First-principles data

HSE06 at r2SCAN's lattice gives the Oᵢ-Oᵢ complex in cubic Y₂O₃ (defect charge -2, C1 point symmetry) a bond length O-O (the shortest at the defect) of 1.452 Å and a mean distance from O to 4 Y neighbours (for the defect's O nearest to Y) of 2.197 Å.
r2SCAN+rVV10 gives a neutral Ca atom on Al's site in bare (11-20) face of AlN (1.07 nm² surface cell) a mean length of the Ca atom's bonds to the host (in the fifth atomic layer) of 2.34 Å.
r2SCAN+rVV10 on rev-vdW-DF2 geometries gives an ordered monolayer of the carboxylic acid C19H38O2 (R-COOH → RCOO* + H*, R = octadecyl, H* on a surface anion) on bare rutile TiO₂(110) (remark: not checked against measurements; sensitive to the slab's thickness; a small difference, which magnifies errors) a reaction energy per added molecule (on going from 2.61 to 3.49 per nm², negative if favourable) of -2.9 eV.
HSE06 on r2SCAN geometries gives an O atom (bonded to 1 In and 2 Ga; 3.69 Å from the defect) at interstitial H (charge +1; as a hydroxyl; nearest metals In at 2.6 Å, In at 2.7 Å, Ga at 2.7 Å, In at 2.8 Å and In at 3.0 Å) in In-Ga-Zn oxide (amorphous, 2:1:2 metal atomic ratio) (remark: such values missed their lab check; a learned potential made the glass) a quadrupole coupling C_Q of ¹⁷O of 5.58 MHz.
r2SCAN+rVV10 gives the reaction O-WF5* + glycol → O-WF4(OCH2CH2OH)* + HF (co-reactant's ligand exchange; following O-H* + WF6 → O-WF5* + HF; the grafted W is bonded to one O of the surface) on α-cristobalite SiO2(101) with 4.9 single silanols per nm² (1.63 nm² cell) a highest occupied level of the slab (before the step, relative to vacuum) of -8.51 eV, a lowest unoccupied level of the slab (before the step, relative to vacuum) of -5.16 eV and a change in the cell's outward dipole (at the transition state, from the surface before the step) of -0.04 e Å.
r2SCAN+rVV10 predicts that polar orthorhombic (Pca21) Hf0.5Zr0.5O2 with Mg on 3.12% of the cation sites and compensating vacancies on 1.56% of the O sites ((001) film at +3% biaxial strain, one quasi-random Zr16Hf15MgO63 cell, lowest unconstrained path found for polarization reversal in 32 formula units) has a volume per cation site (at the transition state) of 35.04 Å³ and a theoretical band gap (at the transition state) of 4.05 eV.
LAK on r2SCAN geometries gives an O atom (bonded to 3 In and 1 Zn; 3.87 Å from the defect) at an O vacancy (charge 0; the missing O was bonded to 4 In; nearest metals In at 1.9 Å, In at 2.3 Å, In at 2.6 Å, In at 2.6 Å and In at 2.8 Å) in amorphous In-Ga-Zn oxide (In:Ga:Zn = 3:1:1) (remark: such values missed their lab check; a learned potential made the glass; it may ionize in a larger cell) a quadrupole coupling C_Q of ¹⁷O of 3.46 MHz.
optB88-vdW//rev-vdW-DF2 gives CH₃N(CH₂)CH₃* on Al-terminated Ni₂Al₃(10-11) (remark: the same calculation in rev-vdW-DF2 missed its lab check) a formation energy (against CH4(g), NH3(g) and H2(g)) of 1.28 eV.
r2SCAN+rVV10 gives Si_Se in antimonselite (Sb₂Se₃) (4c site, 3-fold coordinated by antimony, average site–Sb distance 2.87 Å) a distance from the Si atom to its nearest neighbour, Se (charge +4) of 2.28 Å, a displacement of the Si atom from the lattice site (charge +4) of 1.32 Å, a distance from the Si atom to its nearest neighbour, Se (charge +2) of 2.33 Å, a displacement of the Si atom from the lattice site (charge +2) of 0.66 Å, a distance from the Si atom to its nearest neighbour, Se (charge 0) of 2.42 Å and a displacement of the Si atom from the lattice site (charge 0) of 0.83 Å.
DFT-r2SCAN gives an In atom (with a share of the trapped electrons; neighbours O at 2.15, 2.26, 2.28 and 2.31 Å; nearest metal Zn at 2.63 Å; 3.48 Å from the defect) at interstitial H (charge -1; as a hydroxyl; nearest metals Zn at 2.5 Å, Zn at 2.5 Å, In at 2.6 Å, In at 2.9 Å and In at 3.1 Å) in amorphous In-Zn oxide (In:Zn = 1:1) (remark: a learned potential made the glass; it may ionize in a larger cell; metals trap two of the electrons, and in HSE06 such forms are almost never as stable as charge +1; includes a lasting rearrangement of the glass) a gain of s electrons in the atom's sphere (relative to the same atom without the defect) of 0.14.
DFT-r2SCAN gives carbon occupying an arsenic lattice site near the interface of Al₂O₃ on As-terminated In₀.₅Ga₀.₅As(001) (depth 3.8 Å in the In₀.₅Ga₀.₅As, upper As-terminated (001) face against Al₂O₃, interface 1) (remark: one site in one model; shallow levels aren't counted) a stable charge across the gap of In0.5Ga0.5As of -1 e.
BEEF-vdW on rev-vdW-DF2 geometries predicts that an ordered monolayer of the thiol C6HF5S (R-SH → RS* + H*, R = pentafluorophenyl, H* on a surface anion) on bare ZnO(10-10) in the wurtzite structure (surface density 3.98 molecules per nm², 2 in each cell) (remark: this kind of calculation missed its lab check; such changes were mostly too negative) has a change in work function on coating (the step in the vacuum level, with no band bending) of 1.03 eV.
rev-vdW-DF2 gives solid Fe(C7H3N2)(C5H5) (C7H3N2 has SMILES N#CC1=CC=CC1=C=[N-]) (molecular crystal, space group P21/m, 2 formula units per primitive cell) (remark: this method missed its lab check on differences between like compounds; this functional's sublimation energies depend on the pseudopotentials) a static sublimation energy (no vibrations) of 119.7 kJ/mol, a sublimation enthalpy at 298 K of 114.0 kJ/mol, an energy to separate the crystal into unrelaxed molecules of 121.8 kJ/mol and an energy change of a free molecule on relaxing from its shape in the crystal of -2.1 kJ/mol.
LAK on r2SCAN geometries gives an In atom (bonded to 5 O; to 6 O without the defect; 2.46 Å from the defect) at an O vacancy (charge +2; the missing O was bonded to 2 In and 1 Zn; nearest metals Zn at 2.1 Å, In at 2.5 Å, In at 2.5 Å, Zn at 2.6 Å and In at 3.4 Å) in a-In-Zn-O (cation ratio In:Zn = 5:1) (remark: such values missed their lab check, which had only other elements; a learned potential made the glass; the sign means little, as η is near 1) a quadrupole coupling C_Q of ¹¹⁵In of -235 MHz.
harmonic transition-state theory on rev-vdW-DF2 gives the reaction Rh(hfac)(CO)2* → Rh(CO)2* + hfac* on Rh(211) precovered with 5.6 O per nm² (1.78 nm² cell, hfac: hexafluoroacetylacetonate) (remark: this method missed its lab check on clean surfaces' barriers; may be too fast, as any rise to the separated fragments isn't counted; DFT didn't follow the whole path) a log10 of the forward rate constant in s⁻¹ (200 °C) of 4.4, a log10 of the forward rate constant in s⁻¹ (300 °C) of 5.9, a log10 of the forward rate constant in s⁻¹ (400 °C) of 7.0 and a log10 of the reaction probability per collision from the gas (300 °C, if the layer doesn't block it) of 0.0.
r2SCAN+rVV10 gives wurtzite GaN co-doped with Mg (16.7% of cation sites) and Ti (16.7% of cation sites) ((0001) film, 0% biaxial strain, Ga₃₂Mg₈Ti₈N₄₈ SQS cell, homogeneous polarization switching via the h-BN-like structure) (remark: this method missed its lab check; real films switch at far lower fields) an intrinsic coercive field from the path's steepest slope (forward) of 28.5 MV/cm and an intrinsic coercive field from the path's steepest slope (backward) of 28.6 MV/cm.
r2SCAN+rVV10 predicts that a free-standing (01-11) film of 6 cation layers cut from hexagonal (P-3m1) La₂O₃ (indexed with a = 3.9 Å, b = 3.9 Å, c = 6.1 Å, (2×1) slab, each surface with 3 adsorbed HF per 55 Å²) (remark: not checked against measurements) has a spacing between cation layers 1 and 2 (counted from the surface, mean of both faces) of 3.053 Å, a spacing between cation layers 2 and 3 (counted from the surface, mean of both faces) of 3.021 Å and a spacing between cation layers 3 and 4 (counted from the surface, mean of both faces) of 2.954 Å.
r2SCAN+rVV10 gives Ga,P-codoped polar orthorhombic Hf₀.₅Zr₀.₅O₂ (Pca2₁) with 3.12% Ga and 3.12% P on the cation sites (zero stress, single Hf₁₅Zr₁₅GaPO₆₄ SQS, homogeneous polarization switching via Pbcm, O ions crossing the cation planes) (remark: not checked against measurements) a switching barrier of 150.2 meV per formula unit, an energy of the reversed state relative to the start, with the dopants left in place of 2.4 meV per formula unit and a spontaneous polarization (half the charge switched along c) of 77.2 μC/cm².
HSE06 ΔSCF on r2SCAN+rVV10 geometries predicts that a C atom (in C5H16NSi, which has no bond to the surface; bonded to 3 H and N; one of 2 alike) of reacted SiMe3(NMe2) (turned into C5H16NSi (with H from the slab, with no bond to the surface)) on GaN(0001) with OH (θ = 3/4) and H₂O (θ = 1/4) coadsorbed on separate top-layer Ga atoms (θ = 0.95 nm⁻²) (remark: its lab check passed, but had no case like this; the slab has an unscreened polarization field; the surface is metastable, as it has a lower form; the slab's own field lowers the top's lines by roughly 0.2 eV against the substrate's; other products may be lower) has a core-level C 1s binding energy (from the vacuum level of the adsorbate-free surface, calibrated to one measured line) of 291.73 eV.
PBEsol ΔSCF on HSE06 geometries gives an O atom (bonded to 2 Zn at 1.92 to 2.12 Å and 1 In at 2.12 Å; 5.1 Å from the defect's centre; 2.5 Å into the amorphous InGaZn4O7 from the interface) at N on O's site with added H (charge 0; 6.8 Å into the amorphous InGaZn4O7 from the interface) in a stack of amorphous InGaZn₄O₇ capped with amorphous HfO₂ (remark: atoms' shifts narrowly missed their lab check; one small model of the interface) a core-level O 1s binding-energy shift (relative to the same atom without the defect) of -0.01 eV, an initial-state part of the O 1s shift (relative to the same atom without the defect) of -0.02 eV and a final-state (screening) part of the O 1s shift (relative to the same atom without the defect) of 0.01 eV.
RPBE on rescaled r2SCAN geometries predicts that a free-standing 1.09 nm thick (111) film of Nb3Al (space group Pm-3n) (15 atomic layers, both faces Al-terminated) has a density of states at the Fermi level of 0.919 states/(eV atom).
DFT-r2SCAN gives a vacant Si site near the interface between a SiO₂ overlayer and Si₀.₇₅Ge₀.₂₅(110) constrained to the in-plane lattice of Si (depth in Si₀.₇₅Ge₀.₂₅ = 6.7 Å relative to interface 1, first-shell neighbours 2×Ge, 2×Si) (remark: one site in one model; shallow levels aren't counted) a stable charge with the Fermi level at the VBM of Si0.75Ge0.25 of 0.00 e and a stable charge with the Fermi level at the CBM of Si0.75Ge0.25 of -1 e.
r2SCAN+rVV10 predicts that a surface Co atom (bonded to 9 Co, and to C and W of the adsorbate; 0.1 Å above the adsorbate-free surface's top heavy atom; one of 2 alike) beside intact adsorbed W(CO)6 on uncovered (0001) face of cobalt (θ = 1.19 nm⁻²) (remark: at best metastable, as a reacted form is lower) has a shortest bond length Co-Co of 2.44 Å, a longest bond length Co-Co of 2.51 Å, a bond length Co-C (to the adsorbate) of 1.83 Å and a bond length Co-W (to the adsorbate) of 2.72 Å.
optB86b-vdW on r2SCAN geometries gives vacancy-assisted Re migration in AlIr (space group Pm-3m) (Ir-site substitutional–vacancy pair, vacancy also on the Ir site) (remark: the same calculation in r2SCAN missed its lab check; may not be converged with the cell's size; an upper bound) an activation energy of diffusion at a fixed vacancy concentration of 5.63 eV.
DFT-r2SCAN gives a regular C-C bond with added S near the interface of SiO2 on the polar faces of 4H-SiC (model 4) (1.1 Å into the 4H-SiC from interface 1, the Si face, (0001), of 4H-SiC against SiO2) (remark: one site in one model; the defect moves or rebonds away from this site; not checked against measurements) a binding energy (positive if bound) relative to a free S atom (charge +2 before and after) of 1.76 eV, a binding energy (positive if bound) relative to a free S atom (charge +1 before and after) of 2.67 eV, a binding energy (positive if bound) relative to a free S atom (charge 0 before and after) of 1.66 eV, a binding energy (positive if bound) relative to a free S atom (Fermi level at the VBM of 4H-SiC) of 1.66 eV, a binding energy (positive if bound) relative to a free S atom (Fermi level at mid-gap of 4H-SiC) of 1.66 eV and a binding energy (positive if bound) relative to a free S atom (Fermi level at the CBM of 4H-SiC) of 1.66 eV.
optB86b-vdW on r2SCAN geometries gives In_Si in MoSi₂ (space group I4/mmm) (chemical potentials bounded by the elemental phases or spontaneous vacancy formation, competing compounds not considered) (remark: not checked against measurements; may not be converged with the cell's size) a solution energy (Mo-rich, In from bulk In) of 1.50 eV and a solution energy (Si-rich, In from bulk In) of 2.19 eV.
ωB97M-V/SMD//B3LYP-D4 gives F⁻-induced Si–Si bond scission in the silicon model cluster Si(OH)₃–SiH₂F in water (microsolvated by 3 extra waters, 1 mol/L etchant, associative route, not the most favorable path found) (remark: this method missed its lab check) a Gibbs energy barrier at 25 °C (largest rise from the reactants or any minimum reached first) of 44.4 kJ/mol.
PBEsol on HSE06 geometries gives the Hᵢ-Ti_Hf complex in HfSiO₄ (space group I4₁/amd) (charge 0, spin 1/2, about C1 symmetry, nucleus: Si with 4 O at 1.60 to 1.69 Å, 3.86 Å from the atom with the most spin) (remark: the isotropic part lacks core polarization) an isotropic ²⁹Si hyperfine coupling a of -2.75 MHz and an axial ²⁹Si hyperfine coupling b (A∥ = a + 2b) of -0.37 MHz.
binary-encounter-Bethe (BEB) theory on G0W0 levels//ωB97X-D3(BJ) predicts that gaseous SeCl(NEtMe) (name: chloro(ethylmethylamido)selenium) (remark: not checked against measurements) has a total electron-impact ionization cross section at 10 eV of 0.333 Å², a total electron-impact ionization cross section at 12 eV of 1.14 Å², a total electron-impact ionization cross section at 15 eV of 3.34 Å², a total electron-impact ionization cross section at 20 eV of 7.69 Å², a total electron-impact ionization cross section at 30 eV of 13.8 Å² and a total electron-impact ionization cross section at 50 eV of 18.4 Å².
LAK with a full core hole on r2SCAN geometries gives an O atom (neighbours Ga at 1.85 Å (which has 4 O), Zn at 1.96 Å (4 O), In at 2.21 Å (6 O)) in In-Ga-Zn oxide (amorphous, 1:2:1 metal atomic ratio) (defect-free, melt-quenched sample 7, broadened by 1 eV, energy scale aligned to the experimental peak of ZnO) (remark: not checked against measurements; a learned potential made the glass) a peak cross-section of the O K-edge absorption (1st of 2 peaks) of 1.29 Mb and a peak cross-section of the O K-edge absorption (2nd of 2 peaks) of 0.85 Mb.
r2SCAN ΔSCF on r2SCAN+rVV10 geometries gives an O atom (bonded to C, and to Ti of the surface) of intact adsorbed Mo(CO)6 on bare C54-phase TiSi₂(001) (θ = 0.64 nm⁻²) (remark: not checked against measurements; the thin slab distorts; the surface is metastable, as it has a lower form; at best metastable, as a reacted form is lower) a core-level O 1s binding-energy shift (relative to O bonded to C in gaseous hexacarbonylmolybdenum, after adding the adsorbate-free surface's work function) of -3.65 eV, an initial-state part of the O 1s shift (relative to O bonded to C in gaseous hexacarbonylmolybdenum, after adding the adsorbate-free surface's work function) of -1.06 eV and a final-state (screening) part of the O 1s shift (relative to O bonded to C in gaseous hexacarbonylmolybdenum, after adding the adsorbate-free surface's work function) of -2.59 eV.
HSE06-D3(BJ)//r2SCAN+rVV10 predicts that the etch step F2(g) → F (on a further Si) + F (on the site's neighbour Si), with the surface's P-Si and Si-Si parted (the first reaction of F2 near the Si-Si back bond of (*Si)2(*SiF)SiF; doped with P; P in place of a subsurface Si, two bonds from the site) on silicon (100) surface in the 2×1 reconstruction with one fluorine atom at each end of every dimer (1.18 nm² supercell) (remark: not checked against measurements; a state is metallic, and so sensitive to the k-mesh; for very heavy doping, and the dopant's effect is uncertain by about 0.1 eV; its electronic state is in doubt) has a reaction energy (from the separated reactants to the product) of -7.03 eV.